Simulation summary

r²SCAN+rVV10 run on otherwise clean Si(001)-2×1, reaction Al(CH3)2* → AlCH3* + CH3* (decomposition of an adsorbed fragment; the group's CH3 moves to a surface Si atom that is three or more bonds from its site, and its Al atom bonds to a surface Si atom that is two bonds from its site) at the two atoms of one dimer (Si-Al(CH3)2 and Si-CH3), 2.36 nm² cell (remark: the reference surface relaxed to a lower form) finished: zero-point correction to the activation barrier = -0.01 eV
HSE06 on r²SCAN geometries run on amorphous indium-gallium oxide (3:1 In:Ga), O atom (bonded to 2 In and 2 Ga; 2.59 Å from the defect) at an O vacancy holding two H (charge +2; as one H on metal and a hydroxyl; the missing O was bonded to 3 In and 1 Ga; nearest metals In at 2.1 Å, Ga at 2.2 Å, In at 2.2 Å, In at 2.5 Å and In at 3.4 Å) (remark: such values missed their lab check; a learned potential made the glass) finished: quadrupole coupling C_Q of ¹⁷O = 1.86 MHz
RPBE run on Ag (Fm-3m, no. 225), in tension along [211], other stresses relaxed (remark: not checked against measurements; in r2SCAN an instability sets in before the peak) finished: engineering tensile strain at the peak stress = 17.5 %
HSE06-D3(BJ)//r²SCAN+rVV10 run on H-terminated Ge(111) (one H per surface Ge atom), etch step (*Ge)3GeH + Br(g) → (*Ge)3Ge• + HBr(g) (Br• taking H), 1.25 nm² cell (remark: its k-points omit Γ, so the gap may be too wide) finished: theoretical gap of the thin slab with its surface states (before the step) = 1.82 eV, highest occupied level of the slab (before the step, relative to vacuum) = -4.87 eV, lowest unoccupied level of the slab (before the step, relative to vacuum) = -3.05 eV, theoretical gap of the thin slab with its surface states (after the step, with any gaseous product gone) = 0.92 eV, highest occupied level of the slab (after the step, with any gaseous product gone, relative to vacuum) = -4.88 eV, lowest unoccupied level of the slab (after the step, with any gaseous product gone, relative to vacuum) = -3.96 eV